First-principles data

Ga diffusion in bulk fcc Ir was studied in RPBE (remark: the same calculation in r2SCAN missed its lab check), where its Ga–V pair migration energy (Ir sites) equals 2.30 eV.